Computed values

Formula & Case & Functional & Remark & Shortest bond from adsorbate C to surface Ru [Å] & Longest C-C bond length within the adsorbate [Å] \\
\hline
CHCHCHC(CH)CHC on Ru(0001) with 3.9 preadsorbed O atoms per nm² & simulation cell of 1.02 nm² in the surface plane & rev-vdW-DF2 & the layer rearranges into a higher form than its reference, and a lower one may exist & 1.99 & 1.50 \\